We ran HSE06 on AgPN2 (I-42d, tetragonal) and found that its calculated band gap is 3.38 eV.
We ran HSE06 on Mg2CdO3 (P-3m1, trigonal) and found that its calculated band gap is 3.70 eV.
When Ba4CaO4 (I4/m, tetragonal) is calculated with r2SCAN, the calculated band gap is 0.00 eV.
When TlHgGe2O7 (Imma, orthorhombic) is calculated with r2SCAN, the calculated band gap is 0.00 eV.
Experiment gives AgAlTe2 (I-42d) a band gap of 2.27 eV. We ran HSEsol on AgAlTe2 (I-42d, tetragonal) and found that its calculated band gap is 2.09 eV.
When NaCaZrNbO6 (P21) is calculated with HSE06, the calculated band gap is 4.76 eV.
We ran HSE06 on NiHf11O24 (P1, triclinic) and found that its calculated band gap is 2.02 eV.
As measured, IrO2 (rutile, P42/mnm) has a band gap of 0 eV (metallic, no gap). We ran HSE06 on hollandite IrO2 and found that its calculated band gap is 0.39 eV.
When KC3ON4H (C2/c, monoclinic) is calculated with r2SCAN, the calculated band gap is 2.77 eV.
When Cu2ZnS3 (P63/mmc, hexagonal) is calculated with HSE06, the calculated band gap is 0.00 eV.
As measured, GeO2 (P3121) has a band gap of 6.6 eV (hexagonal, quartz type). When hexagonal GeO2 is calculated with HSE06, the calculated band gap is 5.48 eV.
When SrCaBN2F (R3m, rhombohedral) is calculated with HSE06, the calculated band gap is 3.63 eV.